Crystal & Space group & Method & Result \\
\hline
CdGaSbTe & R3m & r²SCAN+rVV10 and r²SCAN & longitudinal piezoelectric e constant maximised over direction 0.10 C/m2; max. longitudinal piezo coefficient d 1.9 pC/N; max. piezo charge constant d (shear mode) 4.0 pC/N; magnitude of the hydrostatic piezoelectric coefficient d$_h$ 1.2 pC/N; maximum longitudinal piezoelectric voltage coefficient 14.4 mV m/N; square of the maximum thickness-mode electromechanical coupling factor 0.1 % \\
NbAg$_3$Te$_2$S$_2$ & Cmm2 & r²SCAN+rVV10 and r²SCAN & longitudinal piezoelectric e constant maximised over direction 0.11 C/m2; max. longitudinal piezo coefficient d 5.6 pC/N; max. piezo charge constant d (shear mode) 12.3 pC/N; magnitude of the hydrostatic piezoelectric coefficient d$_h$ 1.7 pC/N; maximum longitudinal piezoelectric voltage coefficient 97.5 mV m/N; square of the maximum thickness-mode electromechanical coupling factor 0.6 % \\
BeZnTe$_2$ & R3m & r²SCAN+rVV10 and r²SCAN & longitudinal piezoelectric e constant maximised over direction 0.16 C/m2; max. longitudinal piezo coefficient d 2.0 pC/N; max. piezo charge constant d (shear mode) 3.6 pC/N; magnitude of the hydrostatic piezoelectric coefficient d$_h$ 0.1 pC/N; maximum longitudinal piezoelectric voltage coefficient 23.6 mV m/N; square of the maximum thickness-mode electromechanical coupling factor 0.3 % \\
SrCaZnAs2 & Cmc21 & r²SCAN+rVV10 and r²SCAN & longitudinal piezoelectric e constant maximised over direction 1.10 C/m2; max. longitudinal piezo coefficient d 30.0 pC/N; max. piezo charge constant d (shear mode) 39.2 pC/N; magnitude of the hydrostatic piezoelectric coefficient d$_h$ 9.6 pC/N; maximum longitudinal piezoelectric voltage coefficient 152 mV m/N; square of the maximum thickness-mode electromechanical coupling factor 11.8 % \\
La4MnOS6 & P63mc & r²SCAN and HSE06 & longitudinal piezoelectric e constant maximised over direction 0.79 C/m2; max. longitudinal piezo coefficient d 11.5 pC/N; max. piezo charge constant d (shear mode) 26.7 pC/N; magnitude of the hydrostatic piezoelectric coefficient d$_h$ 4.1 pC/N; maximum longitudinal piezoelectric voltage coefficient 55.9 mV m/N; square of the maximum thickness-mode electromechanical coupling factor 2.8 % \\
ZnO & P6$_3$mc & r2SCAN & longitudinal piezoelectric e constant maximised over direction 1.08 C/m2; max. longitudinal piezo coefficient d 8.6 pC/N; max. piezo charge constant d (shear mode) 13.9 pC/N; magnitude of the hydrostatic piezoelectric coefficient d$_h$ 0.0 pC/N; maximum longitudinal piezoelectric voltage coefficient 88.4 mV m/N; square of the maximum thickness-mode electromechanical coupling factor 5.7 % \\
MgCu$_2$SiTe$_4$ & I$\bar{4}$2m & r²SCAN+rVV10 and r²SCAN & longitudinal piezoelectric e constant maximised over direction 0.03 C/m2; max. longitudinal piezo coefficient d 0.5 pC/N; max. piezo charge constant d (shear mode) 1.2 pC/N; magnitude of the hydrostatic piezoelectric coefficient d$_h$ 0.0 pC/N; maximum longitudinal piezoelectric voltage coefficient 5.6 mV m/N; square of the maximum thickness-mode electromechanical coupling factor 0.0 % \\
Al$_4$SrS$_7$ & Pmn2$_1$ & r2SCAN & longitudinal piezoelectric e constant maximised over direction 0.95 C/m2; magnitude of the hydrostatic piezoelectric coefficient d$_h$ 29.0 pC/N; maximum longitudinal piezoelectric voltage coefficient 284 mV m/N \\
gamma-Li$_3$PS$_4$ & - & r2SCAN & longitudinal piezoelectric e constant maximised over direction 0.29 C/m2; max. longitudinal piezo coefficient d 8.4 pC/N; max. piezo charge constant d (shear mode) 12.6 pC/N; magnitude of the hydrostatic piezoelectric coefficient d$_h$ 1.1 pC/N; maximum longitudinal piezoelectric voltage coefficient 139 mV m/N; square of the maximum thickness-mode electromechanical coupling factor 2.4 % \\
Cd2SeS & I-42d & r²SCAN+rVV10 and r²SCAN & longitudinal piezoelectric e constant maximised over direction 0.32 C/m2; max. longitudinal piezo coefficient d 6.9 pC/N; max. piezo charge constant d (shear mode) 12.0 pC/N; magnitude of the hydrostatic piezoelectric coefficient d$_h$ 0.0 pC/N; maximum longitudinal piezoelectric voltage coefficient 79.4 mV m/N; square of the maximum thickness-mode electromechanical coupling factor 1.3 % \\
PtO2 & P63mc & r²SCAN+rVV10 and r²SCAN & longitudinal piezoelectric e constant maximised over direction 0.09 C/m2; max. longitudinal piezo coefficient d 1.9 pC/N; max. piezo charge constant d (shear mode) 5.1 pC/N; magnitude of the hydrostatic piezoelectric coefficient d$_h$ 0.6 pC/N; maximum longitudinal piezoelectric voltage coefficient 25.7 mV m/N; square of the maximum thickness-mode electromechanical coupling factor 0.1 % \\
Pb$_2$Se$_5$ & P1 & r²SCAN+rVV10 and r²SCAN & longitudinal piezoelectric e constant maximised over direction 2.52 C/m2; max. longitudinal piezo coefficient d 47.5 pC/N; max. piezo charge constant d (shear mode) 55.1 pC/N; magnitude of the hydrostatic piezoelectric coefficient d$_h$ 54.0 pC/N; maximum longitudinal piezoelectric voltage coefficient 78.8 mV m/N; square of the maximum thickness-mode electromechanical coupling factor 19.8 % \\
BaZnBO$_3$F & P$\bar{6}$ & r2SCAN & longitudinal piezoelectric e constant maximised over direction 0.25 C/m2; max. longitudinal piezo coefficient d 3.2 pC/N; max. piezo charge constant d (shear mode) 6.4 pC/N; magnitude of the hydrostatic piezoelectric coefficient d$_h$ 0.0 pC/N; maximum longitudinal piezoelectric voltage coefficient 40.3 mV m/N; square of the maximum thickness-mode electromechanical coupling factor 0.5 % \\
CrAlIn$_2$O$_6$ & R3 & r²SCAN+U and HSE06 & longitudinal piezoelectric e constant maximised over direction 2.05 C/m2; max. longitudinal piezo coefficient d 9.2 pC/N; max. piezo charge constant d (shear mode) 8.1 pC/N; magnitude of the hydrostatic piezoelectric coefficient d$_h$ 6.7 pC/N; maximum longitudinal piezoelectric voltage coefficient 60.8 mV m/N; square of the maximum thickness-mode electromechanical coupling factor 11.0 % \\
grattarolaite (Fe$_3$O$_7$P) & - & r²SCAN+U and HSE06 & longitudinal piezoelectric e constant maximised over direction 0.84 C/m2; max. longitudinal piezo coefficient d 5.9 pC/N; max. piezo charge constant d (shear mode) 10.8 pC/N; magnitude of the hydrostatic piezoelectric coefficient d$_h$ 3.2 pC/N; maximum longitudinal piezoelectric voltage coefficient 55.6 mV m/N; square of the maximum thickness-mode electromechanical coupling factor 2.8 % \\
MgSc2VO6 & P1 & r²SCAN+U and HSE06 & longitudinal piezoelectric e constant maximised over direction 1.80 C/m2; max. longitudinal piezo coefficient d 7.6 pC/N; max. piezo charge constant d (shear mode) 9.5 pC/N; magnitude of the hydrostatic piezoelectric coefficient d$_h$ 7.5 pC/N; maximum longitudinal piezoelectric voltage coefficient 36.5 mV m/N; square of the maximum thickness-mode electromechanical coupling factor 6.5 % \\